| Crystal | Symmetry | Case | Method | Computed smallest direct gap [eV] |
|---|---|---|---|---|
| orthorhombic BaCaHfZrO6 | Pmmm | 3 GPa | PBE0@PBE | 6.083 |
| trigonal Ge5Si | P3m1 | (0001) biaxial strain, ε = +2% | mBJ | 0.595 |